| Compound | Space group | Case | Method | Computed smallest direct gap [eV] |
|---|---|---|---|---|
| AgCuGeSe3 | Cc | - | HISS | 0.808 |
| Al3Ga2As2Sb3(11-20) slab | R3m, No. 160 | d_slab = 6.3 Å | hybrid DFT (HSE06) | 0.744 |
| Sn2BaO3(110) slab | C2/c, No. 15 | d_slab = 5.0 Å | hybrid DFT (HSE06) | 2.530 |
| In3As2Sb(110) slab | Cmc21, No. 36 | d_slab = 13.0 Å | hybrid DFT (HSE06) | 1.215 |